Simulation summary

## oxygen-vacancy–nitrogen complex near the interface of an amorphous La2O3 film on amorphous SiO2, 1.8 Å into the amorphous La2O3 from interface 1
HISS results
remark: one site in one model; a metastable level in HSE06; includes a wider rearrangement of the stack; the same calculation in HSE06 missed its lab check
transition level above valence band of amorphous La2O3 (+2/+1): 2.81 eV
transition level above valence band of amorphous La2O3 (+1/0): 3.49 eV